DFT results

Formula; Space group; System; Theory; Remark; Result
Zr2CN; R-3m; +3% biaxial strain in the (0001) plane; DFT-r2SCAN; -; "density of states within about 0.2 eV of the Fermi level 0.252 states/eV per atom; mean Fermi velocity 8.165 10⁵ m/s; energy relative to the unstrained cell 34.80 meV/atom; mean in-plane stress, positive in tension 14.33 GPa"
V6CN2; P312; -; DFT-PBE; -; density of states within about 0.2 eV of the Fermi level 0.508 states/eV per atom
RhTe2; Pnnm, orthorhombic; -; SCAN; -; density of states within about 0.2 eV of the Fermi level 0.701 states/eV per atom
WReS4; -; 2D form; DFT (LDA); -; density of states within about 0.2 eV of the Fermi level 0.484 states/eV per atom
Mn6ZnInC2; P4/mmm, tetragonal; -; DFT-PBEsol; -; "density of states within about 0.2 eV of the Fermi level 0.988 states/eV per atom; spin polarisation near the Fermi level -39.87 %; largest spin moment on one atom 1.859 μB"
NiCu3As2; P-4m2; on the lattice of PtCu3As2; DFT (LDA); -; density of states within about 0.2 eV of the Fermi level 0.429 states/eV per atom
Ge7C; P3m1, trigonal; -; MS2; doubtful; density of states within about 0.2 eV of the Fermi level 0.065 states/eV per atom
PdPtS2; P-3m1, trigonal; -; revPBE; -; density of states within about 0.2 eV of the Fermi level 0.423 states/eV per atom
Ru2NbN3; P-3m1; -; DFT-PBE; doubtful; density of states within about 0.2 eV of the Fermi level 0.312 states/eV per atom
Y2Zr3Al3; Amm2, orthorhombic; biaxially strained by -2% in the (010) plane; DFT-PBE; -; "density of states within about 0.2 eV of the Fermi level 0.813 states/eV per atom; energy relative to the unstrained cell 3.432 meV/atom; mean in-plane stress, positive in tension -1.420 GPa"
NbSnSe2Te2; -; 2D form, isotropic in-plane strain of +4.8%; revPBE; -; density of states within about 0.2 eV of the Fermi level 0.448 states/eV per atom
Ni2AlFe; P4/mmm; +1.5% uniaxial strain along [001]; DFT-PBE; -; "density of states within about 0.2 eV of the Fermi level 0.773 states/eV per atom; mean Fermi velocity 3.192 10⁵ m/s; spin polarisation near the Fermi level -51.48 %; largest spin moment on one atom 2.761 μB; energy relative to the unstrained cell 0.528 meV/atom; uniaxial stress, positive in tension 0.987 GPa"